Simulation summary

B2GP-PLYP-D3(BJ)//ωB97X-D3(BJ) gives the gas-phase dissociative ionization e⁻ + InH3(PMe3) → InH3 + PMe3⁺ + 2 e⁻ (remark: not checked against measurements) a thermodynamic energy threshold E_thr at 0 K of 8.63 eV.
optB88-vdW//r2SCAN+rVV10 predicts that the reaction Ru(dmbd)(CO)3 → C9H9O3Ru* + H* (by C-H scission; Ru(dmbd)(CO)3 = tricarbonyl(2,3-dimethylbutadiene)ruthenium) on wurtzite CoO(0001) with 5.7 bridging OH per nm² (a model of cobalt's native oxide) (1.40 nm² cell) (remark: not checked against measurements; this method nearly closes the oxide's gap) has a reaction energy to the adsorbed products, relative to the separated reactants of -0.19 eV.
LAK on r2SCAN geometries predicts that an In atom (with a share of the trapped electrons; neighbours O at 2.09, 2.13, 2.19 and 2.26 Å; nearest metal Ga at 3.01 Å; 1.82 Å from the defect) at an O vacancy (charge 0; the missing O was bonded to 3 In and 1 Ga; nearest metals Ga at 1.8 Å, In at 1.8 Å, In at 2.2 Å, In at 2.5 Å and Ga at 3.3 Å) in amorphous In-Ga oxide (In:Ga = 1:1) (remark: such values missed their lab check, which had only other elements; a learned potential made the glass) has a ¹¹⁵In quadrupolar coupling constant C_Q of 166 MHz and a quadrupole asymmetry parameter η of 0.48.
PBE0-D3(BJ) on r2SCAN+rVV10 geometries gives the reaction Si-C + HCl → Si-Cl + H-C of one molecule with one Si-C bond in bridged organosilica glass (SiCOH) with 25% CH2 and 75% O bridges (simulated as Si32C16O48H32) (at one 1.9 Å bond picked for a low product, with the attacked Si bonded to 1 O and 3 C, and the leaving C to 2 H and 2 Si at angles of 108°, 109° and 117° to the bond) (remark: the glass is a bond-switching model) a theoretical HOMO–LUMO gap at Γ of the initial molecule-free cell of 7.13 eV, a theoretical HOMO–LUMO gap of the reactant-complex cell at Γ of 7.10 eV, a theoretical E_g (Γ point, TS) of 6.26 eV and a theoretical zone-center band gap of the reacted supercell of 7.20 eV.
scalar-relativistic LDA predicts that the helium–oxygen neutral-atom pair in isolation (lowest electronic state found, classical scattering by the repulsive part of the potential, by centre-of-mass energy) (remark: not checked against measurements) has a momentum-transfer cross section at 100 eV of 0.541 Å², a momentum-transfer cross section at 300 eV of 0.257 Å², a momentum-transfer cross section at 1000 eV of 0.0830 Å² and a momentum-transfer cross section at 3000 eV of 0.0213 Å².
r²SCAN predicts that amorphous indium gallium zinc oxide (In:Ga:Zn = 1:4:1 in atomic ratio) with interstitial hydrogen (mean over sites) (remark: a learned potential made the glass; not checked against measurements; leaves out levels buried in the valence band, so may be too shallow; some of its traps are shallow in r2SCAN, and may ionise in a larger cell) has a filled Kohn-Sham defect level relative to the conduction band minimum (charge -1, as a hydroxyl beside two trapped electrons) of -0.70 eV.
transition-state theory on ωB97M-V//r2SCAN+rVV10 gives the reaction [C4H8O]H* + HfCl4 → [C4H8O]HfCl3* + HCl at a full inhibitor layer of butanal (bound by butanal + H* → C4H9O*; 3.0 per nm²), less one molecule per cell, on monoclinic ZrO2(-111), hydroxylated (4.5 bridging OH per nm²) (1.33 nm² cell, gas at 10 Pa) (remark: not checked against measurements; an unconfirmed saddle; with estimated vibrations) a decadic logarithm of the rate coefficient in s⁻¹ for reaction out of the adsorbed state at 250 °C of -11.0.
LDA gives rutile TiO2 with 3 Ce for Ti in 8 formula units (one quasi-random cell, stress-free, space group C2, the ideal rutile cell's axes a ≤ b, single domain at 0 K and fixed strain) (remark: the same calculation in r2SCAN+rVV10 missed its lab check; the cell is polar, so this may be a frozen ferroelectric's response; undoped rutile TiO2 comes out much too soft) a mean static dielectric constant ε_0 of 43.5, a static dielectric constant along a of 40.4, a static dielectric constant along b of 40.4 and a static ε_r along c of 49.6.
rev-vdW-DF2//r2SCAN+rVV10 gives the reaction Hf(OtBu)4 → C16H35HfO4* + H* (by C-H scission; Hf(OtBu)4 = tetrakis(tert-butoxo)hafnium) at a full inhibitor layer of bis(dimethylamino)dimethylsilane (bound by SiMe2(NMe2)2 → SiC4H12N* + C2H6N*; 1.3 per nm²), less one molecule per cell, on clean (110) surface of tungsten (1.48 nm² cell) (remark: not checked against measurements) a transition-state energy relative to the separated reactants of 0.09 eV, a ΔE‡ shift of the TS level by the inhibitor (inhibited − uninhibited, best site on each) of 2.32 eV and a reaction energy to the adsorbed products, relative to the separated reactants of -1.19 eV.
RPBE//rev-vdW-DF2 gives Ru(0001) slab with adsorbed cyclo[C(CH(CH3)2)CHCH2C(CH3)CHCH] (remark: the same calculation in rev-vdW-DF2 missed its lab check) an E_f (vs. CH4(g), H2(g)) of 10.03 eV.
CCSD(T)//PBE0-D3(BJ) gives the gas-phase reaction TaEt → Ta + Et (remark: spin-orbit coupling is treated only roughly) a ΔH_diss(298 K) of the bond of 190.6 kJ mol⁻¹.
ωB97M-V//ωB97X-D3(BJ) predicts that dissociative electron ionisation of an isolated MgBr(NH2) molecule into Mg(NH2)⁺, atomic bromine and 2 outgoing electrons (remark: not checked against measurements) has a thermodynamic energy threshold E_thr at 0 K of 11.24 eV.
PBEsol gives the Σ77 (645)[11-2] symmetric tilt grain boundary in CsCl-type RuAl (remark: not checked against measurements) a σ_GB (grain boundary energy) of 1.509 J m-2.
LDA predicts that Dy-substituted wurtzite AlN (4.17% cation-site substitution) (stress-free, one quasi-random Al46Dy2N48 cell) has an ε_⊥^S (static, E ⊥ c) of 8.42 and an ε_33^S (static) of 10.00.
PBE0-D3(BJ)/SMD//B3LYP-D4 with no outer waters gives the aqueous conversion of [Fe(C2H2N3)(H2O)5]⁺ (octahedral, quintet, ligand bound by 1 ring N) to [Fe(C2H3N3)(OH)(H2O)4]⁺ (octahedral, quintet, ligand bound by 1 ring N, protonated at ring N) (balanced by liquid water; ligand, in any protonation state: 1,2,4-triazole) (remark: not checked against measurements) a standard Gibbs free energy change at 25 °C of 12.8 kJ mol⁻¹.
r2SCAN+rVV10 gives the reaction B-C + H2 → B-H + H-C of one molecule with one B-C bond in a-SiBCN containing 8 at.% H (Si28B24N54C8H10 cell) (at one 1.72 Å bond picked for a low transition state, with the attacked B bonded to 1 N and 2 C, and the leaving C to 4 B at angles of 87°, 109° and 119° to the bond) (remark: this method missed its lab check on reaction energies; the glass is a bond-switching model; this glass's gap and easiest reactions may be those of defects) a Gibbs free energy of reaction at 25 °C with each gas at 1 bar of -0.37 eV, a Gibbs free energy of reaction at 400 °C with each gas at 1 bar of 0.13 eV and a Gibbs free energy of reaction at 900 °C with each gas at 1 bar of 0.82 eV.
DD-RSH-CAM predicts that the Ta_Hf defect in ordered Hf0.5Zr0.5O2 in #65 (remark: a further charge may be stable; this method missed its lab check) has a highest stable charge q of 1 e.
ωB97M-V/SMD//B3LYP-D4 predicts that the aqueous-phase reaction between H2O2 and GeF(OH)2(SiH3) forming H2O and GeF(OH)2(OSiH3) (undissociated molecules at 1 mol/L in pure water, no explicit solvent) (remark: checked against only a few measurements) has a ΔG at 25 °C of -431.0 kJ mol⁻¹ and an electronic reaction energy ΔE of -443.6 kJ mol⁻¹.
rev-vdW-DF2 gives the reaction CHNH* → CH* + NH* on Mo(321) a C–N distance in the transition state, breaking bond of 1.85 Å, a TS imaginary mode frequency with a frozen slab (absolute value) of 439 cm^-1, a net QTAIM charge on the adsorbate in the transition state of -1.43 e and a zero-point vibrational energy correction to the forward reaction barrier of -0.08 eV.
r2SCAN+rVV10 gives Y single atom on free-standing graphene with a V_C defect whose 3 nearest-neighbour atoms are substituted by N (where it lands, in a periodic sheet of 71 atoms) a φ on the metal-atom side of 3.51 eV.
binary-encounter-Bethe (BEB) theory on Hartree-Fock orbitals with an ωB97M-V threshold gives gaseous HNsBu2 (name: di-sec-butylamine) (remark: not checked against measurements) an electron-impact total ionization cross section (TICS) at 10 eV of 0.287 Å², an electron-impact total ionization cross section (TICS) at 12 eV of 0.612 Å², an electron-impact total ionization cross section (TICS) at 15 eV of 2.30 Å², an electron-impact total ionization cross section (TICS) at 20 eV of 7.33 Å², an electron-impact total ionization cross section (TICS) at 30 eV of 15.1 Å² and an electron-impact total ionization cross section (TICS) at 50 eV of 21.9 Å².
r2SCAN on r2SCAN+rVV10 geometries predicts that a C atom (bonded to 3 H and C) of intact adsorbed BuNH2 on bare TiN(100) (coverage 0.86 per nm²) has a C Bader charge (ground state) of 0.04 e.
ωB97M-V/SMD//B3LYP-D4 gives the oxidative attack of HO2⁻ on the Si–Si bond of the Si(OH)F2–SiH3 cluster model of Si in water (3 further explicit waters, etchant at 1 mol/L, multistep oxidation) (remark: this method missed its lab check) a free energy of the pre-reaction complex with respect to the isolated reactants at 25 °C of -28.1 kJ mol⁻¹, a Gibbs activation energy ΔG‡ of TS1 measured from the separate reactants (2 H transfers with formation of the Si-O bond, 25 °C) of 6.8 kJ mol⁻¹, a ΔG_IM relative to the sum of the isolated reactants (adduct intermediate, T = 25 °C) of -39.8 kJ mol⁻¹, a Gibbs free energy of TS2 (Si–O formation, Si–Si and O–O cleavage, H transfer) relative to the separated reactants at 25 °C of -9.0 kJ mol⁻¹ and a product-complex free energy at 25 °C, referenced to the free reactants of -591.2 kJ mol⁻¹.
r2SCAN+rVV10 predicts that pyrrole adsorbed on bare Cu2O(111) (coverage 0.81 per nm², intact) (remark: the surface is metastable, as it has a lower form) has a binding energy to the surface (negative if bound) of -1.70 eV.
CCSD(T)//ωB97X-D3(BJ) gives the gas-phase silylation VOCl3 + Si2H6 → VO(SiH3)Cl2 + SiH3Cl (remark: not checked against measurements; its basis overbinds saddles with such heavy atoms, so the barrier is probably too low) an enthalpy of the singlet transition state relative to the separated reactants at 298 K of 144.7 kJ mol⁻¹.
ωB97M-V//ωB97X-D3(BJ) gives the gas-phase dissociation InMeBr → InBr + CH3 (remark: not checked against measurements) a D_0 of 0.64 eV.
HSE06 on r2SCAN geometries gives an O atom (bonded to 3 In at 2.10 to 2.17 Å) in amorphous In-Zn-O with In:Zn = 5:1 (defect-free, quenched sample 2) (remark: such values missed their lab check; a learned potential made the glass) a ¹⁷O quadrupolar coupling constant C_Q of 6.35 MHz.
r2SCAN on r2SCAN+rVV10 geometries predicts that an F atom (bonded to Hf of the surface) of reacted F2 (split into 2 × F (on Hf)) on F-terminated m-HfO2(-111) (18.3 F nm⁻²) (coverage 0.76 per nm²) (remark: the surface is metastable, as it has a lower form; other products may be lower) has a F Bader charge (ground state) of -0.68 e, a Bader charge on core-ionised F, counting the hole's positive charge of 0.04 e and a Bader electrons gained by the adsorbate upon core-hole creation (overestimates the charge transfer) of 0.30.
transition-state theory on optB88-vdW//r2SCAN+rVV10 predicts that the reaction O-H* + IiPr → O* and (IiPr·H)* (IiPr = 1,3-diisopropylimidazol-2-ylidene) on OH-terminated amorphous Al2O3 (7.2 OH nm⁻²) (2.22 nm² cell, gas at 10 Pa) (remark: r2SCAN+rVV10 missed its lab check on sticking probabilities; no saddle was found; one patch of a glass that a learned potential made; the path is probably at a poor site; the slab has a lower form) has a lg(r_f / s⁻¹) per site, reverse reaction excluded, T = 250 °C of 4.3.
r²SCAN gives migration of the Co interstitial in C (carbon) in #227 (path: the lowest for long-range travel, charge 0) (remark: a rival form or path lies close; this method missed its lab check) a migration barrier at a hydrostatic volumetric strain of -1.5% of 0.382 eV, a migration barrier at a hydrostatic volumetric strain of +1.5% of 0.437 eV, an activation energy for migration in the most favorable orientation, (001) biaxial strain of -2% of 0.292 eV, an activation energy for migration in the most favorable orientation, (001) biaxial strain of +2% of 0.425 eV, a diffusion barrier for the most favourable orientation under uniaxial [110] loading, strain -1% of 0.290 eV and a diffusion barrier for the most favourable orientation under uniaxial [110] loading, strain +1% of 0.304 eV.
scalar-relativistic Hartree-Fock gives an isolated pair of neutral Ru and Hg atoms (lowest electronic state found, classical scattering by the repulsive part of the potential, by centre-of-mass energy) (remark: not checked against measurements) a momentum-transfer cross section at 100 eV of 5.62 Å², a momentum-transfer cross section at 300 eV of 3.56 Å², a momentum-transfer cross section at 1000 eV of 2.07 Å² and a momentum-transfer cross section at 3000 eV of 1.17 Å².
HSE06 on r2SCAN geometries predicts that an O atom (bonded to 1 In, 1 Ga and 1 Zn; 2.78 Å from the defect) at an O vacancy (charge +2; the missing O was bonded to 2 In and 2 Ga; nearest metals Ga at 2.3 Å, In at 2.3 Å, Ga at 2.6 Å, In at 2.6 Å and In at 3.4 Å) in amorphous oxide with a metal composition of In:Ga:Zn = 4:2:3 (remark: such values missed their lab check; a learned potential made the glass) has a ¹⁷O quadrupolar coupling constant C_Q of 2.76 MHz.